rev-vdW-DF2 predicts that the saddle point for C migration into the Nb(110) surface (C areal density 1.6 nm⁻², path endpoints: lowest-energy subsurface sites ≤ 2.15 Å and 2.15–4.3 Å deep) has a C height above the topmost atoms of the clean surface of -2.80 Å, a closest carbon–niobium contact distance of 2.07 Å and a QTAIM charge of C of -1.53 e. ωB97X-D3(BJ) gives the gas-phase oxidative addition Ir(C2H4)(acac) + HCl → IrH(C2H4)(acac)Cl (acac: acetylacetonate) a q_Hirshfeld(Ir) in the product of 0.29 e. r2SCAN predicts that oxygen interstitial (O_i) in amorphous Ga2O3 (charge -1, with O bonded to Ga at 1.89 Å, Ga at 1.92 Å) (remark: a learned potential made the glass) has a Bader effective charge of that O of -0.93 e. transition-state theory on r²SCAN+rVV10 gives the reaction O-H* + MoOF4 → O-MoOF3* + HF at a full inhibitor layer of acetylacetone (enol) (bound by Hacac + OH* → C5H7O2* + H2O; 3.6 per nm²), less one molecule per cell, on amorphous Al2O3 with 7.2 OH per nm² (1.11 nm² cell, gas at 10 Pa) (remark: not checked against measurements; one patch of a glass that a learned potential made; the slab has a lower form; with estimated vibrations) an Ea,des of the gaseous product at 400 °C (Arrhenius) of 0.36 eV, a log10 of the product desorption prefactor in s⁻¹ (400 °C) of 14.2 and a log10(k_des/s⁻¹) of the gaseous product at 400 °C of 11.5. PBEsol predicts that antipolar orthorhombic (Pbca) ZrO2 with Si on 6.25% of the cation sites (clamped to the polar phase's (001) plane at -2% biaxial strain, in its own lowest orientation, one quasi-random Zr30Si2O64 cell) (remark: not checked against measurements) has an energy relative to the polar orthorhombic Pca2_1 film of 3.2 meV per formula unit. r²SCAN ΔSCF on r²SCAN+rVV10 geometries predicts that an Al atom (bonded to 2 C and Cl, and to N of the surface) of intact adsorbed AlMe2Cl on NH2-terminated AlN(0001) with NH3 replacing NH2 on one in four of the top Al atoms (areal coverage of 1.00 per square nanometer) (remark: not checked against measurements; the slab has an unscreened polarization field) has an Al 2p3/2 BE shift from the vapor-phase Me2AlCl value for Al with bonds to 2 C and Cl of -3.37 eV, an initial-state part of the Al 2p3/2 shift (relative to Al bonded to 2 C and Cl in gaseous AlMe2Cl) of -2.03 eV and a final-state (screening) part of the Al 2p3/2 shift (relative to Al bonded to 2 C and Cl in gaseous AlMe2Cl) of -1.34 eV. r²SCAN+rVV10 predicts that the band of the less bonded N-H stretch of hydrogen-bonded NH2 bonded to Ga (3 modes per cell) on GaN(0001), with NH2 on three in four of the top Ga atoms and NH3 on the rest (1.0 nm² cell) (remark: the slab has an unscreened polarization field) has a bond length averaged over the stretching bonds of 1.017 Å, a longitudinal Cartesian force constant between the bonded atoms of 39.7 eV/Å² and a dHB(H···N) of 2.34 Å. r2SCAN gives Cu (fcc) sigma-9 (221)[1-10] symmetric tilt boundary containing B (substitutional at the most open Cu site, one solute per 0.77 nm²) (remark: this method missed its lab check) a ΔE_seg from a bulk Cu interstitial site (negative = attractive) of -0.55 eV. PW6B95-D3(BJ)//ωB97X-D3(BJ) gives the gas-phase ligand exchange Mo((CH3)3CN)2(N(CH3)2)2 + Si2H6 → MoH((CH3)3CN)2(N(CH3)2) + CH3N(CH3)SiH2SiH3 (remark: not checked against measurements) a ΔH_rxn at 298 K of 16.4 kJ/mol. r2SCAN predicts that interstitial O in amorphous In-Ga-Zn oxide (In:Ga:Zn = 5:1:6) (charge -1, with O bonded to Zn at 2.04 Å, In at 2.18 Å) (remark: a learned potential made the glass) has a Bader effective charge of that O of -0.89 e. r²SCAN+rVV10 predicts that rock salt AlN with Zn on 8.33% of the cation sites and Hf on 8.33% of the cation sites (stress-free, one quasi-random Al40Zn4Hf4N48 cell) has an effective CN of Al of 5.9, a mean bond length of aluminum atoms of 2.037 Å, an effective CN of Hf of 5.9, a mean bond length of hafnium atoms of 2.131 Å, an effective CN of Zn of 5.8 and a mean bond length of zinc atoms of 2.139 Å. r²SCAN+rVV10 predicts that polar orthorhombic (Pca21) ZrO2 with Ca on 6.25% of the cation sites and compensating vacancies on 3.12% of the O sites (stress-free, one quasi-random Zr30Ca2O62 cell, uniform polarization reversal through the tetragonal structure) (remark: not checked against measurements; the polar phase is strongly distorted; the tetragonal structure is distorted; the reversed state isn't stable) has an activation energy to reach the tetragonal phase of 4.5 meV per formula unit. HSE06 on r²SCAN geometries gives Ge (Fd-3m) with P on 1.85% of the Ge sites (8.1×10²⁰ cm⁻³) (periodic array of neutral dopants, at the undoped r2SCAN lattice, no spin-orbit coupling, conduction band edge taken at L) (remark: not checked against measurements) a valence-band shift ΔEv relative to the undoped crystal, aligned at the host cores of -0.075 eV, a Bloch character retained by the valence band edge of 98 %, a VBM weight on P of 1.2 %, a ΔE_CBM (doped minus undoped, host cores aligned) of -0.176 eV, a fraction of spectral weight preserved at the conduction band edge of 89 % and a proportion of the CBM wavefunction residing on P of 6.0 %. RPBE//rev-vdW-DF2 gives the SiH* ⟶ H* + Si* dissociation on the Si-terminated (10-12) facet of TaSi2 a forward barrier Ea,fwd, referenced to the adsorbed reactant of 0.56 eV. rev-vdW-DF2 gives Mo(110) with adsorbed BH2OC(CH3)(CHC(CH3)(O)) a ZPE change on adsorption of -0.14 eV, a net Bader charge of the adsorbate of -1.65 e, an adsorption-induced work function change at a coverage of one adsorbate per 1.12 nm² of -0.77 eV and a wavenumber of the stiffest harmonic adsorbate mode of 3075 cm-1. ωB97M-V/C-PCM//B3LYP-D4 gives the aqueous cleavage of the Si-C bond of Si(OH)2F-CH3 (a cluster model of a low-k organosilicate) by HF2⁻ (3 further explicit waters, etchant at 1 mol/L, an alternative to the lowest path found, associative path) (remark: this method missed its lab check) an overall free-energy barrier ΔG‡ (25 °C, largest climb from the reactants or any earlier minimum) of 149.1 kJ/mol.